Computed values

rev-vdW-DF2 run on α-cristobalite SiO2(101) with 4.9 single silanols per nm², band of the antisymmetric deformation of CH3 bonded to Al (6 modes per cell) at the reacting site after the step O-SiMe3* + [AlMe2(OiPr)]2 → O-Al2Me3(OiPr)2* + SiMe4 (earlier: SiMe3(NMe2) binds at O-H and loses NMe2 as HNMe2), 1.6 nm² cell (remark: such values missed their lab check in r2SCAN+rVV10; the product may have lower forms) finished: harmonic wavenumber (intensity-weighted mean) = 1410 cm-1